Simulation summary

Task: estimate the DFT-r2SCAN result for InCuSb in I4mm, tetragonal (remark: doubtful).
Answer: mean Fermi speed 9.426 10⁵ m/s

Task: estimate the DFT-HSE06 result for NiSrO3 in P63mc, hexagonal (-2.25% (11-20) biaxial strain, out-of-plane dimension fixed).
Answer: mean distance to the closest neighbouring atom 2.004 Å, shortest bond length from O to its first coordination sphere 1.841 Å and first-shell O bond distance (max.) 1.843 Å

Task: estimate the MACE-MPA-0 (machine-learned potential) result for Zn2CdS3 in P3m1, trigonal.
Answer: formation energy -0.7 eV per atom

Q: What does DFT-HSE06 give for Sn4PbZnN2 in P-6m2, hexagonal?
A: The calculated band gap Eg is 0.0 eV.

Q: What does TM give for ZrSrSb in I4/mmm, tetragonal?
A: The DOS within ~0.2 eV of EF is 0.974 states/eV per atom.

Task: estimate the r²SCAN+D3(BJ) result for Bi4RuBr2 in I4/m, tetragonal (+1% equibiaxial strain in (110)) (remark: doubtful: the cells may differ in a second way, such as a distortion that only some of them made, so their differences needn't come from the stated change).
Answer: crystal density 8.238 g/cm3 and strain along the (110) plane normal -1.315 %

Task: estimate the DFT-PBEsol result for LiNaFr2Se2 in P-4m2, tetragonal (+3% uniaxial deformation along [100]).
Answer: photon energy at which the absorption coefficient reaches 10 μm⁻¹ 3.080 eV, 589 nm reflectivity 19.88 %, real part of the complex refractive index at 589 nm 2.592, extinction coefficient at 589 nm 0.194, real part of the complex refractive index at 193 nm 1.358 and extinction coefficient at 193 nm 1.389

Q: What does AM05 give for Mn2CuC in R-3m?
A: The DOS within ~0.2 eV of EF is 0.606 states/eV per atom, the mean Fermi speed is 2.803 10⁵ m/s, the spin polarization P close to the Fermi level is -10.83 % and the highest spin magnetic moment among all atomic sites is 2.429 Bohr magnetons.

Q: What does DFT-PBEsol give for Au3Cr in P63/mmc, hexagonal (up-up-down-down antiferromagnetic order)?
A: The mean distance to the closest neighbouring atom is 2.819 Å.

Q: What does DFT-HSE06 give for TiScNa2O4 in P2/m, monoclinic (+2.4% (001) biaxial strain, out-of-plane dimension fixed)?
A: The calculated band gap Eg is 2.3 eV.

Task: estimate the r²SCAN+rVV10 result for MoZrSe4 in P2/m, monoclinic.
Answer: atomic volume 23 Å³/atom

Task: estimate the DFT-PBEsol result for Mn2LuBaO6 in P4/mmm, tetragonal.
Answer: atomic volume 11 Å³/atom